We ran GFN1-xTB (tight binding) on cubic boron monoarsenide (-3% biaxial strain in the (001) plane) and found that its hole effective mass (harmonic mean over directions) is 0.199 m_0, its E_strain is 25.53 meV per atom and its half-trace of the in-plane stress tensor (compression negative) is -10.98 GPa.
When B3 aluminum monophosphide is calculated with B3LYP, the calculated E_gap is 2.98 eV. In experiments on it, the band gap is 2.5 eV (300 K).
We ran PBEsol on InScN2 (space group P-4m2) and found that its elastic constant C13 is 122.8 GPa, its elastic constant C33 is 166.1 GPa, its elastic constant C44 is 60.84 GPa, its Hill-averaged Poisson ratio is 0.359, its polycrystalline longitudinal elastic wave velocity v_l is 6.154 km s⁻¹ and its transverse wave speed c_T in a polycrystalline solid is 2.888 km s⁻¹.
When wurtzite AlN (space group P63mc) (+2% uniaxial strain along [11-20]) is calculated with PBEsol, the lowest optical phonon frequency at Γ (imaginary shown as negative) is 234.1 cm^-1, the average κ_L at 300 K is 283.3 W/(m·K), the lattice contribution to the thermal conductivity normal to the c axis at 300 K is 293.4 W/(m·K), the c-axis phonon thermal conductivity κ_ph at T = 300 K is 263.1 W/(m·K) and the direction-averaged lattice contribution to the thermal conductivity at 300 K with every element isotopically pure is 283.6 W/(m·K). When unstrained AlN (P63mc) is measured, the thermal conductivity is 180 W/(m K) (substrate ceramic) and the thermal conductivity is 170 W/(m K) (packaging ceramic). When unstrained AlN (wurtzite, P63mc) is measured, the thermal conductivity is 260 W/(m K).